DFT results

Crystal & System & Method & Remark & Result \\
\hline
amorphous oxide with a metal composition of In:Ga:Zn = 4:1:1 & O atom (bonded to 3 In; 2.56 Å from the defect) at interstitial H (charge +1; as a hydroxyl; nearest metals In at 2.6 Å, Zn at 2.6 Å, In at 2.7 Å, In at 2.8 Å and Ga at 3.2 Å) & LAK on r²SCAN geometries & such values missed their lab check; a learned potential made the glass; the sign means little, as η is near 1 & ¹⁷O quadrupole coupling C_Q (eQV_zz/h) 5.12 MHz \\
a-InZnO (In:Zn = 1:1) & O atom (bonded to 3 In; to 3 In and 1 Zn without the defect; 3.32 Å from the defect) at interstitial H (charge -1; as a hydroxyl; nearest metals Zn at 2.2 Å, Zn at 2.4 Å, In at 2.6 Å, In at 2.6 Å and In at 2.7 Å) & LAK on r²SCAN geometries & such values missed their lab check; a learned potential made the glass; metals trap two of the electrons, and in HSE06 such forms are almost never as stable as charge +1; includes a lasting rearrangement of the glass & ¹⁷O quadrupole coupling C_Q (eQV_zz/h) 4.41 MHz \\
amorphous oxide with a metal composition of In:Ga:Zn = 3:1:2 & O atom (bonded to 1 In and 2 Zn; to 2 In and 2 Zn without the defect; 2.67 Å from the defect) at an O vacancy holding one H (charge +1; as H on metal; the missing O was bonded to 3 In and 1 Zn; nearest metals Zn at 1.7 Å, In at 2.2 Å, In at 2.5 Å, In at 2.6 Å and In at 3.4 Å) & HSE06 on r²SCAN geometries & such values missed their lab check; a learned potential made the glass; includes a lasting rearrangement of the glass; the sign means little, as η is near 1 & ¹⁷O quadrupole coupling C_Q (eQV_zz/h) -4.66 MHz \\
amorphous In-Ga-Zn oxide (In:Ga:Zn = 1:2:1) & O atom (bonded to 2 Ga and 1 Zn at 1.79 to 1.96 Å), defect-free, quenched sample 4 & r²SCAN with semicore states & such values missed their lab check; a learned potential made the glass & ¹⁷O quadrupole coupling C_Q (eQV_zz/h) 4.74 MHz \\
a-GaZnO (Ga:Zn = 5:1) & O atom (bonded to 2 Ga and 1 Zn; 3.74 Å from the defect) at interstitial H (charge -1; as a hydroxyl; nearest metals Ga at 2.3 Å, Ga at 2.4 Å, Ga at 2.4 Å, Ga at 2.9 Å and Ga at 3.0 Å) & HSE06 on r²SCAN geometries & such values missed their lab check; a learned potential made the glass; metals trap two of the electrons, and in HSE06 such forms are almost never as stable as charge +1 & ¹⁷O quadrupole coupling C_Q (eQV_zz/h) 5.27 MHz \\
a-InGaO (In:Ga = 1:1) & O atom (bonded to 1 In and 2 Ga; 2.75 Å from the defect) at interstitial H (charge -1; as H on metal; nearest metals Ga at 1.7 Å, Ga at 2.2 Å, In at 2.3 Å, In at 2.9 Å and Ga at 3.1 Å) & HSE06 on r²SCAN geometries & such values missed their lab check; a learned potential made the glass; usually not the lowest form at this charge; includes a lasting rearrangement of the glass & ¹⁷O quadrupole coupling C_Q (eQV_zz/h) 5.64 MHz \\
amorphous oxide with a metal composition of In:Ga:Zn = 1:3:6 & O atom (bonded to 1 Ga and 2 Zn; 3.35 Å from the defect) at interstitial H (charge -1; as a hydroxyl; nearest metals Zn at 2.3 Å, Zn at 2.4 Å, Ga at 2.4 Å, Zn at 2.7 Å and Zn at 2.9 Å) & HSE06 on r²SCAN geometries & such values missed their lab check; a learned potential made the glass; metals trap two of the electrons, and in HSE06 such forms are almost never as stable as charge +1 & ¹⁷O quadrupole coupling C_Q (eQV_zz/h) 4.81 MHz \\
a-InGaZnO$_4$ at a low density of 4.75 g/cm³ & O atom (bonded to 3 In and 1 Zn; to 2 In and 1 Zn without the defect; 3.85 Å from the defect) at interstitial H (charge -1; as a hydroxyl; nearest metals Zn at 2.4 Å, In at 2.6 Å, In at 2.6 Å, In at 2.9 Å and Zn at 3.2 Å) & HSE06 on r²SCAN geometries & such values missed their lab check; a learned potential made the glass; it may ionize in a larger cell; metals trap two of the electrons, and in HSE06 such forms are almost never as stable as charge +1 & ¹⁷O quadrupole coupling C_Q (eQV_zz/h) -2.76 MHz \\
amorphous oxide with a metal composition of In:Ga:Zn = 4:2:3 & O atom (bonded to 1 In, 2 Ga and 1 Zn; 2.90 Å from the defect) at an O vacancy holding one H (charge -1; as H on metal; the missing O was bonded to 3 In; nearest metals In at 1.7 Å, In at 2.1 Å, In at 2.3 Å, Ga at 3.0 Å and Zn at 3.1 Å) & LAK on r²SCAN geometries & such values missed their lab check; a learned potential made the glass; it may ionize in a larger cell; metals trap two of the electrons, and in HSE06 such forms are almost never as stable as charge +1 & ¹⁷O quadrupole coupling C_Q (eQV_zz/h) 2.98 MHz \\
amorphous oxide with a metal composition of In:Ga:Zn = 5:1:3 & O atom (bonded to 3 In and 1 Zn; 2.67 Å from the defect) at an O vacancy holding two H (charge 0; as two H on metals; the missing O was bonded to 3 In and 1 Zn; nearest metals In at 1.9 Å, In at 2.5 Å, In at 2.5 Å, Zn at 2.6 Å and In at 3.6 Å) & DFT-r2SCAN & such values missed their lab check; a learned potential made the glass & ¹⁷O quadrupole coupling C_Q (eQV_zz/h) -3.15 MHz; quadrupolar asymmetry parameter η$_Q$ 0.72 \\
amorphous oxide with a metal composition of In:Ga:Zn = 10:1:1 & O atom (bonded to 3 In; 3.13 Å from the defect) at an O vacancy (charge 0; the missing O was bonded to 3 In; nearest metals In at 1.9 Å, In at 2.0 Å, In at 2.3 Å, In at 3.5 Å and In at 3.8 Å) & LAK on r²SCAN geometries & such values missed their lab check; a learned potential made the glass; it may ionize in a larger cell & ¹⁷O quadrupole coupling C_Q (eQV_zz/h) 5.04 MHz \\
amorphous In-Ga-Zn oxide (In:Ga:Zn = 3:1:1) & O atom (bonded to 1 In and 2 Ga; 1.79 Å from the defect) at interstitial H (charge +1; as a hydroxyl; nearest metals In at 2.6 Å, In at 2.7 Å, In at 2.8 Å, Ga at 2.8 Å and In at 3.0 Å) & DFT-r2SCAN & such values missed their lab check; a learned potential made the glass & ¹⁷O quadrupole coupling C_Q (eQV_zz/h) 3.26 MHz; quadrupolar asymmetry parameter η$_Q$ 0.74 \\
amorphous In-Zn oxide (In:Zn = 1:3) & O atom (bonded to 4 Zn; 3.55 Å from the defect) at an O vacancy holding one H (charge +1; as H on metal; the missing O was bonded to 1 In and 3 Zn; nearest metals Zn at 1.9 Å, Zn at 2.0 Å, In at 2.3 Å, Zn at 2.4 Å and Zn at 3.1 Å) & DFT-r2SCAN & such values missed their lab check; a learned potential made the glass & ¹⁷O quadrupole coupling C_Q (eQV_zz/h) 0.95 MHz; quadrupolar asymmetry parameter η$_Q$ 0.50 \\
amorphous oxide with a metal composition of In:Ga:Zn = 1:3:2 & O atom (bonded to 2 Ga and 1 Zn at 1.84 to 2.04 Å), defect-free, melt-quenched sample 1 & DFT-r2SCAN & such values missed their lab check; a learned potential made the glass & ¹⁷O quadrupole coupling C_Q (eQV_zz/h) -5.26 MHz; quadrupolar asymmetry parameter η$_Q$ 0.83 \\
amorphous oxide with a metal composition of In:Ga:Zn = 2:1:1 & O atom (bonded to 3 In and 1 Zn; 3.30 Å from the defect) at an O vacancy (charge +2; the missing O was bonded to 2 In, 1 Ga and 1 Zn; nearest metals Zn at 2.2 Å, Ga at 2.4 Å, In at 2.4 Å, In at 2.6 Å and Zn at 3.5 Å) & LAK on r²SCAN geometries & such values missed their lab check; a learned potential made the glass & ¹⁷O quadrupole coupling C_Q (eQV_zz/h) -2.05 MHz \\
a-InZnO (In:Zn = 1:5) & O atom (bonded to 4 Zn; 2.56 Å from the defect) at an O vacancy holding one H (charge -1; as H on metal; the missing O was bonded to 4 Zn; nearest metals Zn at 1.8 Å, Zn at 1.9 Å, Zn at 2.1 Å, Zn at 2.7 Å and Zn at 3.1 Å) & LAK on r²SCAN geometries & such values missed their lab check; a learned potential made the glass; it may ionize in a larger cell; metals trap two of the electrons, and in HSE06 such forms are almost never as stable as charge +1 & ¹⁷O quadrupole coupling C_Q (eQV_zz/h) -1.60 MHz \\
a-InGaO (In:Ga = 2:1) & O atom (bonded to 3 In and 1 Ga; 2.66 Å from the defect) at an O vacancy (charge +2; the missing O was bonded to 1 In and 2 Ga; nearest metals Ga at 2.1 Å, In at 2.4 Å, Ga at 2.6 Å, In at 3.3 Å and In at 3.3 Å) & HSE06 on r²SCAN geometries & such values missed their lab check; a learned potential made the glass & ¹⁷O quadrupole coupling C_Q (eQV_zz/h) -3.01 MHz \\
amorphous In-Ga-Zn oxide (In:Ga:Zn = 2:2:1) & O atom (bonded to 3 In at 2.08 to 2.14 Å), defect-free, quenched sample 5 & HSE06 on r²SCAN geometries & such values missed their lab check; a learned potential made the glass & ¹⁷O quadrupole coupling C_Q (eQV_zz/h) 6.45 MHz \\
a-GaZnO (Ga:Zn = 1:5) & O atom (bonded to 1 Ga and 3 Zn; 3.53 Å from the defect) at an O vacancy holding two H (charge +2; as one H on metal and a hydroxyl; the missing O was bonded to 2 Ga and 1 Zn; nearest metals Ga at 1.4 Å, Zn at 1.9 Å, Ga at 2.3 Å, Zn at 3.6 Å and Zn at 3.6 Å) & LAK on r²SCAN geometries & such values missed their lab check; a learned potential made the glass; includes a lasting rearrangement of the glass & ¹⁷O quadrupole coupling C_Q (eQV_zz/h) 1.42 MHz \\
a-Ga$_2$O$_3$ & O atom (bonded to 3 Ga; to 4 Ga without the defect; 3.35 Å from the defect) at interstitial H (charge +1; as a hydroxyl; nearest metals Ga at 2.5 Å, Ga at 2.6 Å, Ga at 2.6 Å, Ga at 3.2 Å and Ga at 3.3 Å) & LAK on r²SCAN geometries & such values missed their lab check; a learned potential made the glass & ¹⁷O quadrupole coupling C_Q (eQV_zz/h) 3.23 MHz \\
amorphous oxide with a metal composition of In:Ga:Zn = 2:1:3 & O atom (bonded to 1 In and 3 Zn; 2.47 Å from the defect) at an O vacancy (charge +2; the missing O was bonded to 1 In, 1 Ga and 2 Zn; nearest metals Zn at 2.1 Å, Zn at 2.2 Å, In at 2.4 Å, Ga at 2.5 Å and In at 3.0 Å) & DFT-r2SCAN & such values missed their lab check; a learned potential made the glass & ¹⁷O quadrupole coupling C_Q (eQV_zz/h) 1.36 MHz; quadrupolar asymmetry parameter η$_Q$ 0.85 \\
amorphous In2O3 & O atom (bonded to 3 In; 2.86 Å from the defect) at interstitial H (charge -1; as a hydroxyl; nearest metals In at 2.6 Å, In at 2.7 Å, In at 2.8 Å, In at 2.8 Å and In at 3.1 Å) & LAK on r²SCAN geometries & such values missed their lab check; a learned potential made the glass; it may ionize in a larger cell; metals trap two of the electrons, and in HSE06 such forms are almost never as stable as charge +1; includes a lasting rearrangement of the glass & ¹⁷O quadrupole coupling C_Q (eQV_zz/h) 5.66 MHz \\
amorphous oxide with a metal composition of In:Ga:Zn = 2:1:2 & O atom (bonded to 3 In and 1 Zn; 3.48 Å from the defect) at an O vacancy holding two H (charge 0; as two H on metals; the missing O was bonded to 2 In and 2 Zn; nearest metals In at 2.2 Å, In at 2.2 Å, Zn at 2.6 Å, Zn at 3.1 Å and In at 3.7 Å) & HSE06 on r²SCAN geometries & such values missed their lab check; a learned potential made the glass & ¹⁷O quadrupole coupling C_Q (eQV_zz/h) -2.89 MHz \\
amorphous In-Ga-Zn oxide (In:Ga:Zn = 1:1:4) & O atom (bonded to 1 In and 3 Zn; 2.77 Å from the defect) at interstitial H (charge -1; as a hydroxyl; nearest metals Zn at 2.5 Å, Zn at 2.6 Å, In at 2.7 Å, In at 2.8 Å and Zn at 2.9 Å) & DFT-r2SCAN & such values missed their lab check; a learned potential made the glass; it may ionize in a larger cell; metals trap two of the electrons, and in HSE06 such forms are almost never as stable as charge +1 & ¹⁷O quadrupole coupling C_Q (eQV_zz/h) 3.32 MHz; quadrupolar asymmetry parameter η$_Q$ 0.58 \\